Simulation summary

ordered Hf0.25Ti0.75Mn [P4/mmm] was studied in r2SCAN meta-GGA, where its CIELAB lightness L* equals 68, its a* coordinate in CIELAB color space equals 2, its b* equals -2 and its C*_ab equals 3.
YV2Ir2 [I4/mmm] was studied in r2SCAN meta-GGA, where its Y 4d contribution to N(E_F) in states per eV per Y atom equals 0.57, its V 3d contribution to N(E_F) in states per eV per V atom equals 0.61 and its Ir 5d contribution to N(E_F) in states per eV per Ir atom equals 0.14.